Calculated properties

Task: estimate the transition-state theory on r2SCAN+rVV10 result for the reaction Hf-O + NH3 → Hf-NH2 + H-O of one molecule with one Hf-O bond in Hf<sub>2</sub>Si<sub>2</sub>O<sub>5</sub>N<sub>2</sub> with an amorphous structure (at one 2.24 Å bond picked for a low transition state, with the attacked Hf bonded to 6 O, and the leaving O to 1 Si and 2 Hf at angles of 98° and 142° to the bond) (remark: not checked against measurements; a learned potential made the glass; other bonds change too; the search is unsure in glasses with a metal; includes a lasting rearrangement of the glass; no tunnelling or back reaction).
Answer: log10 of the rate per bond in s⁻¹ (in equilibrium with the gas at 1 bar, 400 °C) 7.0 and log10 of the rate per bond in s⁻¹ (in equilibrium with the gas at 1 bar, 900 °C) 6.0

Task: estimate the r2SCAN+rVV10 result for GaEt3 adsorbed on bare Ta(110) (coverage 0.81 per nm², intact) (remark: this method missed its lab check; at best metastable, as a reacted form is lower in r2SCAN+rVV10).
Answer: adsorption energy (negative if bound) -2.61 eV

Q: What does r2SCAN with HSE06 band edges give for a gadolinium substitutional on aluminum (GdAl) in normal spinel magnesium aluminum oxide (in the growth that favours it most, with chemical potentials relative to the elements of -1.38 eV for Gd and -0.2 eV for Al) (remark: not converged with the cell's size; the guest's 4f shell is frozen; not checked against measurements)?
A: The formation energy with Fermi level at valence band top (charge 0) is 2.86 eV, the formation energy with Fermi level at valence band top (charge -1) is 10.20 eV, the formation energy with Fermi level at valence band top (charge -2) is 17.97 eV and the formation energy with Fermi level in mid gap is 2.86 eV.

Task: estimate the RPBE on r2SCAN geometries result for amorphous Ti<sub>38</sub>B<sub>25</sub>N<sub>37</sub> with one added Mg atom (relaxed from the largest voids, mean over sites) (remark: the same calculation in r2SCAN missed its lab check; a learned potential made the glass; other atoms move most in some hops; single hops understate the barrier to diffusion).
Answer: barrier of the easiest single hop 1.41 eV and solution energy at the easiest hop's saddle (against bulk Mg) 1.35 eV

Task: estimate the HISS result for the strontium–vacancy complex (SrHf–VO) in baddeleyite-type hafnium dioxide (on the O site with 3 Hf neighbours at a mean 2.08 Å, net spin 0 μB at charge 0 and 1 μB at charge -1) (remark: such barriers missed their lab check, and real ones can be far lower).
Answer: Marcus capture barrier (electron capture at charge 0) 0.00 eV

Q: What does PBEsol give for the band of the Si-O stretch of OH bonded to Ru and Si (one mode per cell) at the reacting site after the step O-Ru(C5H5)* + HCOOH → O-Ru(O2CH)* + CpH (earlier: RuCp2 binds at O-H and loses Cp as CpH) on hydroxylated α-cristobalite SiO<sub>2</sub>(101) (single silanols, 4.9 OH/nm²) (1.6 nm² cell) (remark: such values missed their lab check in r2SCAN+rVV10; the product may have lower forms; less sure, as it couples to atoms that were held)?
A: The harmonic wavenumber is 794 cm-1.

Q: What does r2SCAN give for Co on an interfacial Ti site (coherent interface, C54 TiSi<sub>2</sub>(001) / O-terminated α-quartz SiO<sub>2</sub>(0001)) (one solute atom per 0.59 nm², matched at 1:1 surface cells, rotated by 0.1°, SiO2 strained by -2.9% and -3.4%, with a the shortest axis and c the longest) (remark: not checked against measurements; an idealized interface, with no sites tried inside the SiO2; the host has moments that may be an artifact; the conductor would break within itself first; the fracture surfaces are metastable; the bare oxygen-rich face may have a lower form)?
A: The free-surface segregation energy from a substitutional site in bulk TiSi2 (negative if bound) (solute on the TiSi2 fracture surface) is -2.17 eV.

Q: What does HSE06 ΔSCF on r2SCAN+rVV10 geometries give for a C atom (bonded to O and Co) of intact adsorbed CoCp(CO)2 on bare, unpassivated (-111) surface of the monoclinic polymorph of ZrO<sub>2</sub> (coverage 0.75 per nm²) (remark: its lab check passed, but had no case like this; less sure, as electrons probably drifted into a level that the hole pulls down)?
A: The core-level C 1s binding energy (from the vacuum level of the adsorbate-free surface, calibrated to one measured line) is 291.76 eV.